Computed values

* SrZrSb<sub>2</sub> (R-3m, rhombohedral): mBEEF density of electronic states g(E) within roughly 0.2 eV on either side of the Fermi level 0.205 states/eV per atom, mean Fermi speed 5.751 10⁵ m/s
* Ta<sub>5</sub>Rh (Cmmm, orthorhombic), +3% uniaxial deformation along [100]: WC (remark: doubtful: the average over energy may be far from the value at the Fermi level itself, and can even change the other way) density of electronic states g(E) within roughly 0.2 eV on either side of the Fermi level 0.715 states/eV per atom
* ZrIr<sub>2</sub>Co (P4/mmm, tetragonal), -1.2% equibiaxial strain in (100): WC (remark: doubtful: the average over energy may be far from the value at the Fermi level itself, and can even change the other way) density of electronic states g(E) within roughly 0.2 eV on either side of the Fermi level 0.927 states/eV per atom
* Hf<sub>3</sub>SSe<sub>3</sub>Te<sub>2</sub> (Cm, monoclinic), -2.25% uniaxial deformation along [010]: MS1 density of electronic states g(E) within roughly 0.2 eV on either side of the Fermi level 0.116 states/eV per atom
* Ta<sub>5</sub>Fe (P4/mmm, tetragonal): LDA density of electronic states g(E) within roughly 0.2 eV on either side of the Fermi level 0.861 states/eV per atom, spin polarization near the Fermi level 4.03 %, maximum atom-resolved spin moment 0.597 μ_B
* TiMnPtIn (F-43m, cubic): TASK (remark: doubtful) density of electronic states g(E) within roughly 0.2 eV on either side of the Fermi level 1.057 states/eV per atom, mean Fermi speed 3.045 10⁵ m/s, spin polarization near the Fermi level -63.26 %, maximum atom-resolved spin moment 3.972 μ_B
* MoAu<sub>4</sub> (I4/m, tetragonal): GGA-PBEsol density of electronic states g(E) within roughly 0.2 eV on either side of the Fermi level 1.122 states/eV per atom
* RuCo<sub>6</sub>Ag<sub>3</sub> (P3m1, trigonal), +3.6% uniaxial deformation along [1-100]: TM density of electronic states g(E) within roughly 0.2 eV on either side of the Fermi level 0.783 states/eV per atom, spin polarization near the Fermi level -40.29 %, maximum atom-resolved spin moment 1.800 μ_B
* Cr5Al (C2/m): r²SCAN density of electronic states g(E) within roughly 0.2 eV on either side of the Fermi level 0.623 states/eV per atom, arithmetic mean of the Voigt and Reuss shear moduli 123.1 GPa, polycrystalline Young's modulus (Hill) 314.8 GPa, Poisson's ratio ν<sub>H</sub> in the Hill approximation 0.278, longitudinal sound velocity v<sub>l</sub> (polycrystalline) 7.710 km/s, transverse acoustic velocity v<sub>T</sub> in polycrystalline form 4.272 km/s
* Cr<sub>2</sub>GaC MAX phase, [0001] axis strained by +3%, remaining dimensions unchanged: r²SCAN density of electronic states g(E) within roughly 0.2 eV on either side of the Fermi level 0.766 states/eV per atom, elastic strain energy 10.66 meV per atom, uniaxial stress (+ tensile, − compressive) 10.05 GPa
* EuGe2-type BaSi<sub>2</sub>, [11-20] axis strained by +1.6%, remaining dimensions unchanged: vdW-DF-C09 density of electronic states g(E) within roughly 0.2 eV on either side of the Fermi level 0.339 states/eV per atom, mean Fermi speed 5.759 10⁵ m/s, elastic strain energy 2.299 meV per atom, uniaxial stress (+ tensile, − compressive) 1.661 GPa
* Rh2Ni3 (I4/mmm): revTPSS density of electronic states g(E) within roughly 0.2 eV on either side of the Fermi level 1.512 states/eV per atom, spin polarization near the Fermi level -28.31 %, maximum atom-resolved spin moment 0.757 μ_B
* TiTa3B4 (Pmm2): r²SCAN density of electronic states g(E) within roughly 0.2 eV on either side of the Fermi level 0.234 states/eV per atom
* V3Co (Pm-3n), -3% uniaxial strain along [001], other dimensions held: r2SCAN+rVV10 density of electronic states g(E) within roughly 0.2 eV on either side of the Fermi level 0.638 states/eV per atom, elastic strain energy 16.70 meV per atom, uniaxial stress (+ tensile, − compressive) -14.96 GPa
* CrSbBi (C2/m): r2SCAN+rVV10 density of electronic states g(E) within roughly 0.2 eV on either side of the Fermi level 0.610 states/eV per atom
* Y2TaNbSi2 (P-4m2): rev-vdW-DF2 density of electronic states g(E) within roughly 0.2 eV on either side of the Fermi level 1.042 states/eV per atom
* Sc6RuTe2 (P-62m): rSCAN (remark: doubtful: the cells may differ in a second way, such as a distortion that only some of them made, so their differences needn't come from the stated change) density of electronic states g(E) within roughly 0.2 eV on either side of the Fermi level 0.987 states/eV per atom
* AgCuCoSn (Pmmm, orthorhombic), applied [010]–[100] shear of +3%: SG4 density of electronic states g(E) within roughly 0.2 eV on either side of the Fermi level 0.643 states/eV per atom, mean Fermi speed 3.644 10⁵ m/s, elastic strain energy 3.875 meV per atom, tangential stress 2.872 GPa
* MnFeGe (Pmmn, orthorhombic), +2.4% biaxial strain parallel to (001), zero out-of-plane strain: HSE density of electronic states g(E) within roughly 0.2 eV on either side of the Fermi level 0.396 states/eV per atom, spin polarization near the Fermi level -5.03 %, maximum atom-resolved spin moment 3.786 μ_B
* SbGaSeTe<sub>2</sub> (R3m, rhombohedral): WC density of electronic states g(E) within roughly 0.2 eV on either side of the Fermi level 0.146 states/eV per atom
* Au<sub>8</sub>Li (I4/mmm, tetragonal): WC density of electronic states g(E) within roughly 0.2 eV on either side of the Fermi level 0.283 states/eV per atom
* BaIrSiO6 (P312), +4.5% shear strain between [0001] and [11-20]: GGA-PBEsol density of electronic states g(E) within roughly 0.2 eV on either side of the Fermi level 0.614 states/eV per atom, spin polarization near the Fermi level 27.49 %, maximum atom-resolved spin moment 0.655 μ_B
* MnAu<sub>4</sub>Mg<sub>3</sub> (I4/mmm, tetragonal), +1.5% equibiaxial strain in (001): GGA-PBEsol density of electronic states g(E) within roughly 0.2 eV on either side of the Fermi level 0.350 states/eV per atom, spin polarization near the Fermi level -16.12 %, maximum atom-resolved spin moment 3.821 μ_B, elastic strain energy 2.312 meV per atom, average in-plane stress (tensile positive) 1.228 GPa
* kotulskite (PdTe): LDA density of electronic states g(E) within roughly 0.2 eV on either side of the Fermi level 0.528 states/eV per atom, mean Fermi speed 5.723 10⁵ m/s
* PtMo<sub>2</sub>Te<sub>3</sub>Se<sub>3</sub> (R3, rhombohedral): rev-vdW-DF2 density of electronic states g(E) within roughly 0.2 eV on either side of the Fermi level 0.746 states/eV per atom
* Ni<sub>3</sub>InSn<sub>3</sub> (Cm, monoclinic): LDA density of electronic states g(E) within roughly 0.2 eV on either side of the Fermi level 0.484 states/eV per atom
* In<sub>2</sub>B<sub>2</sub>As<sub>3</sub>Sb (Fmm2, orthorhombic), at a pressure of 2 GPa: GGA-PBEsol (remark: doubtful: it relaxed to a cell whose proportions differ from the given one's by over 8%) density of electronic states g(E) within roughly 0.2 eV on either side of the Fermi level 0.351 states/eV per atom
* Y<sub>2</sub>CoNi<sub>4</sub>Ge<sub>3</sub> (P-4m2, tetragonal): mBEEF density of electronic states g(E) within roughly 0.2 eV on either side of the Fermi level 0.578 states/eV per atom, spin polarization near the Fermi level -20.40 %, maximum atom-resolved spin moment 1.889 μ_B
* MgTiAu<sub>4</sub> (Cmmm, orthorhombic): GGA-PBEsol density of electronic states g(E) within roughly 0.2 eV on either side of the Fermi level 0.378 states/eV per atom, arithmetic mean of the Voigt and Reuss shear moduli 46.00 GPa, polycrystalline Young's modulus (Hill) 125.1 GPa, Poisson's ratio ν<sub>H</sub> in the Hill approximation 0.359, longitudinal sound velocity v<sub>l</sub> (polycrystalline) 3.832 km/s, transverse acoustic velocity v<sub>T</sub> in polycrystalline form 1.795 km/s
* Mn2MoN (R3m), +1% biaxial strain in the (11-20) plane: HSE density of electronic states g(E) within roughly 0.2 eV on either side of the Fermi level 0.409 states/eV per atom, spin polarization near the Fermi level 4.79 %, maximum atom-resolved spin moment 3.023 μ_B
* ordered IrNiGe<sub>1.5</sub>Si<sub>0.5</sub> (Pm, monoclinic): rSCAN density of electronic states g(E) within roughly 0.2 eV on either side of the Fermi level 0.234 states/eV per atom
* SbP<sub>5</sub> (Cm, monoclinic), -3% equibiaxial strain in (001): LDA density of electronic states g(E) within roughly 0.2 eV on either side of the Fermi level 0.178 states/eV per atom